Ta3Re2C3 (space group I4/mmm) by DFT-PBE → volume 12 Å³ per atom
MgV2O5 (space group Cmcm) by DFT (r2SCAN) → volume 13 Å³ per atom
Ni3ScO3N (space group Pm-3m) by DFT (r2SCAN) → volume 10 Å³ per atom
Mg4ReN5 (space group I4) by DFT (r2SCAN) → volume 10 Å³ per atom
LuCuSe2 (space group P2_1/c) by r2SCAN+rVV10 → volume 20 Å³ per atom
Fe2Se3 (space group Pmmn) by DFT-PBE → volume 25 Å³ per atom
Tl2AgCuTe2 (space group Pmn2_1) by DFT (r2SCAN) → volume 27 Å³ per atom
Cu4Ga (space group I4/m) by DFT (r2SCAN) → volume 12 Å³ per atom